Simulation summary

Lu₂Cu₂O₅ (space group #33) / HSE06 / average altermagnetic splitting ⟨ΔE⟩ from HSE06: 0.010 eV
alpha-Cu₂V₂O₇ / HSE06 / average altermagnetic splitting ⟨ΔE⟩ from HSE06: 0.017 eV
VTe₄ (space group #124) / a test of r²SCAN+rVV10's magnetic order (no splitting calculated) (remark: not an altermagnet) / average altermagnetic splitting ⟨ΔE⟩ from HSE06: 0.000 eV
Fe₂VO₅ (space group #14) / HSE06 / average altermagnetic splitting ⟨ΔE⟩ from HSE06: 0.048 eV
Ni2PdO4 (space group Cmmm) / HSE06 / average altermagnetic splitting ⟨ΔE⟩ from HSE06: 0.087 eV
Sr2CoGaO5 (space group Cc) / HSE06 / average altermagnetic splitting ⟨ΔE⟩ from HSE06: 0.045 eV
La₅Mo₂O₁₂ (space group #5) / a test of r²SCAN+U's magnetic order (no splitting calculated) (remark: not an altermagnet) / average altermagnetic splitting ⟨ΔE⟩ from HSE06: 0.000 eV
Na₄Ni₃AuF₁₂ (space group #14) / a study of an altermagnet's splitting in HSE06 (with r²SCAN's k-mesh correction) (remark: from a coarse k-mesh) / average altermagnetic splitting ⟨ΔE⟩ from HSE06: 0.069 eV
TiTcO₄ (space group #14) / a test of r²SCAN+U's magnetic order (no splitting calculated) (remark: not an altermagnet) / average altermagnetic splitting ⟨ΔE⟩ from HSE06: 0.000 eV
Ba2Nd2Cu2Ti2O11 (space group P4/mmm) / a test of r²SCAN's magnetic order (no splitting calculated) / average altermagnetic splitting ⟨ΔE⟩ from HSE06: 0.000 eV
KCuCl₃ (space group #63) / HSE06 / average altermagnetic splitting ⟨ΔE⟩ from HSE06: 0.012 eV
Sr₄Y₄Mn₂Fe₃Zr₃O₂₄ (space group #9) / HSE06 / average altermagnetic splitting ⟨ΔE⟩ from HSE06: 0.279 eV